Simulation summary

Compound  Case  Theory  Remark  Isotropic part of the ⁶⁷Zn hyperfine interaction [MHz]  Principal ⁶⁷Zn HFCC (smallest in magnitude) [MHz]  ⁶⁷Zn hyperfine principal value (intermediate in magnitude) [MHz]  Largest-magnitude principal component of the zinc-67 hyperfine interaction [MHz]
a-GaZnO (Ga:Zn = 1:1)  Zn atom (neighbours O at 1.88, 1.90, 2.05 and 2.23 Å; nearest metal Zn at 3.01 Å; 3.4 Å from the defect) at an O vacancy holding one H (charge 0; as H on metal; the missing O was bonded to 2 Ga and 1 Zn; nearest metals Zn at 1.8 Å, Ga at 1.9 Å, Zn at 2.5 Å, Ga at 2.8 Å and Ga at 3.3 Å)  LAK on r²SCAN geometries  not checked against measurements; a learned potential made the glass; the isotropic part lacks core polarization; this form is never the stable one in HSE06  8.9  8.1  8.6  10.0
melt-quenched amorphous InGaZnO₄ (quench rate 270 K/ps)  Zn atom (neighbours O at 1.88, 2.02, 2.04 and 2.13 Å; H at 1.70 Å; nearest metal Zn at 2.71 Å; 1.7 Å from the defect) at interstitial H (charge 0; as H on metal; nearest metals Zn at 1.7 Å, Zn at 1.7 Å, Zn at 2.6 Å, Zn at 2.7 Å and Zn at 3.0 Å)  r2SCAN  a learned potential made the glass; the isotropic part lacks core polarization; this form is never the stable one in HSE06  -20.6  -7.5  -18.1  -36.2
a-GaZnO (Ga:Zn = 1:5)  Zn atom (neighbours O at 1.95, 2.00 and 2.03 Å; nearest metal Zn at 2.76 Å; 1.91 Å from the defect) with the most spin in its sphere at an O vacancy (charge +1; the missing O was bonded to 4 Zn; nearest metals Zn at 1.8 Å, Zn at 1.9 Å, Zn at 2.4 Å, Zn at 3.0 Å and Zn at 3.1 Å)  HSE06 on r²SCAN geometries  not checked against measurements; a learned potential made the glass; the isotropic part lacks core polarization; this form is never the stable one in HSE06  331  320  321  352
a-In–Ga–Zn–O with cation ratio In:Ga:Zn = 1:3:6  Zn atom (neighbours O at 1.94, 2.00, 2.11, 2.28 and 2.41 Å; nearest metal Ga at 2.93 Å; 4.37 Å from the defect) at an O vacancy (charge +1; the missing O was bonded to 2 Ga and 1 Zn; nearest metals Ga at 1.8 Å, Zn at 2.2 Å, Ga at 2.3 Å, Zn at 3.1 Å and Ga at 3.1 Å)  r2SCAN  not checked against measurements; a learned potential made the glass; it may ionize in a larger cell; the isotropic part lacks core polarization; this form is never the stable one in HSE06  18.3  18.0  18.3  18.5